Within PBEsol, Ge3Y in No. 63 (-1% equibiaxial strain in (001)) is found to have a volume per atom of 20 Å3/atom.

CHfN2Ti2 in No. 156 (+2% [0001] uniaxial strain) was studied in rSCAN, where its theoretical band gap equals 0.0 eV.